NbAgCo2Ni2 (Imm2) was studied in BEEF-vdW, where its net magnetic moment μ equals 0.31 μB per atom.
Ni2CuSb (Fm-3m) was studied in HSE06 (remark: without LO-TO splitting), where its ω<sub>max</sub>(Γ) equals 214 cm^-1.
Within rVV10, InAs (P4/nmm) is found to have a lowest zone-centre optic mode frequency (negative when imaginary) of 57.85 cm^-1.
Within SevenNet-0+D3(BJ) (machine-learned potential), Sn<sub>2</sub>Be<sub>2</sub>P<sub>3</sub>As (C2) ((001) plane strained biaxially by +2.4%) is found to have a total energy per atom referenced to zero strain of 7.222 meV atom⁻¹ and a mean in-plane normal stress in the tension-positive convention of 2.427 GPa.
PtCu4 (I4/m) was studied in LDA, where its V/N equals 11.7 Å³ per atom.
Within DD-RSH-CAM, TlPF<sub>6</sub> (R-3) is found to have a calculated E<sub>g</sub>^dir of 9.757 eV.
Within HSE06, CaSrCl<sub>2</sub> (R-3m) is found to have an E<sub>form</sub> of -1.79 eV per atom.
Within rev-vdW-DF2, BiScSb<sub>2</sub>Se<sub>2</sub>Te<sub>4</sub> (Pm) ((010) plane strained biaxially by +1.5%) is found to have a calculated E<sub>g</sub>^dir of 0.770 eV.
Ag<sub>3</sub>RbTe<sub>2</sub> (P-3m1) ((0001) plane strained biaxially by +0.8%) was studied in LDA (remark: doubtful: it relaxed to a cell whose proportions differ from the given one's by over 8%), where its total energy per atom referenced to zero strain equals 0.335 meV atom⁻¹ and its mean in-plane normal stress in the tension-positive convention equals 0.221 GPa.
Within r2SCAN, BiNaS<sub>2</sub> (I4<sub>1</sub>/amd) is found to have a lowest zone-centre optic mode frequency (negative when imaginary) of 52.66 cm^-1.
Within rev-vdW-DF2, Ga<sub>3</sub>NPAs (P3m1) (at a pressure of 15 GPa) is found to have a calculated band-gap energy of 0.00 eV.
Within PET-OMAD-S (machine-learned potential), AlB4P3As2 (R3m) (at 1.5 GPa) (remark: without LO-TO splitting) is found to have an ω<sub>max</sub>(Γ) of 760 cm^-1.
Sc<sub>2</sub>NS (R3m) was studied in PBEsol, where its single-crystal elastic constant C13 equals 74.83 GPa, its single-crystal elastic constant C33 equals 322.7 GPa, its single-crystal elastic constant C44 equals 106.2 GPa, its unscreened plasma energy averaged over polarisation directions equals 3.427 eV, its ω<sub>p</sub> (basal plane) equals 4.005 eV and its Drude plasma energy ħω_p along the c axis equals 1.777 eV.
delafossite CuLaO<sub>2</sub> (R-3m) was studied in WC, where its calculated E<sub>g</sub>^dir equals 2.458 eV.
Within MACE-MPA-0 (machine-learned potential), Pb<sub>2</sub>RbCsSTe<sub>2</sub> (Cm) (remark: doubtful: it relaxed to a cell whose proportions differ from the given one's by over 8%) is found to have a bulk modulus of 12 GPa.
Within HSE06, RuInKH<sub>6</sub> (P312) is found to have a V/N of 12.9 Å³ per atom.
Pt<sub>3</sub>LaB (Pm-3m) was studied in PBEsol, where its DOS within ~0.2 eV of E<sub>F</sub> equals 0.754 states/eV per atom.
RhMoZrHf (P4mm) was studied in LDA, where its E<sub>form</sub> equals -0.50 eV per atom.
SrGaSi (Pmmm) was studied in r2SCAN+SOC, where its V/N equals 23.9 Å³ per atom.
Within MACE-MPA-0 (machine-learned potential), CoRhCaP<sub>2</sub> (I-4m2) is found to have a Hill shear modulus of 60.60 GPa, a Hill Young's modulus E<sub>H</sub> of 152.9 GPa, a single-crystal elastic constant C11 of 212.3 GPa, a single-crystal elastic constant C12 of 66.73 GPa, a single-crystal elastic constant C13 of 70.37 GPa and a single-crystal elastic constant C33 of 139.9 GPa.
NiCoSi<sub>2</sub> (P4mm) was studied in HSE06 (remark: doubtful: it includes the strain energy of another functional's geometry), where its E<sub>form</sub> equals -0.33 eV per atom.
Within rVV10, ReTiS<sub>2</sub>Te<sub>2</sub> (P3m1) is found to have an E<sub>form</sub> of -0.48 eV per atom.
RuTaN<sub>2</sub> (Pmm2) was studied in optPBE-vdW, where its DOS within ~0.2 eV of E<sub>F</sub> equals 0.379 states/eV per atom, its mean Fermi velocity ⟨v<sub>F</sub>⟩ equals 4.077 10⁵ m/s, its unscreened plasma energy averaged over polarisation directions equals 4.141 eV and its direction-averaged ρλ equals 13.81 10⁻¹⁶ Ω m².
Within r2SCAN, ZnHg<sub>2</sub>Be<sub>3</sub>Te<sub>6</sub> (P3m1) (remark: without LO-TO splitting) is found to have an ω<sub>max</sub>(Γ) of 484 cm^-1.
Within r2SCAN+D3(BJ), ScK<sub>2</sub>RbCl<sub>6</sub> (R-3) (remark: without LO-TO splitting) is found to have an ω<sub>max</sub>(Γ) of 289 cm^-1.
Within r2SCAN, Zn<sub>2</sub>Cd<sub>3</sub>Se<sub>2</sub>Te<sub>3</sub> (Imm2) ((010) plane strained biaxially by +1%) is found to have a lowest zone-centre optic mode frequency (negative when imaginary) of 29.34 cm^-1.
CuTiHf (I4mm) (+1.5% strain applied along the [100] axis) was studied in PET-OMat-S (machine-learned potential), where its total energy per atom referenced to zero strain equals 1.398 meV atom⁻¹ and its uniaxial stress σ (positive in tension) equals 1.760 GPa.
In<sub>3</sub>AuBa<sub>2</sub> (Cm) (at a pressure of 4 GPa) was studied in r2SCAN, where its V/N equals 28.5 Å³ per atom.
Pt<sub>4</sub>Ru (I4/m) was studied in PBEsol, where its V/N equals 14.7 Å³ per atom.
IrHf<sub>2</sub> (I4/mcm) was studied in PBEsol, where its V/N equals 19.4 Å³ per atom.
InAuSb2 (Cmmm) was studied in HSE06, where its DOS within ~0.2 eV of E<sub>F</sub> equals 0.435 states/eV per atom and its mean Fermi velocity ⟨v<sub>F</sub>⟩ equals 8.182 10⁵ m/s.
Within PET-OMat-S (machine-learned potential), InPt<sub>5</sub> (P-62m) (remark: without LO-TO splitting) is found to have an ω<sub>max</sub>(Γ) of 173 cm^-1.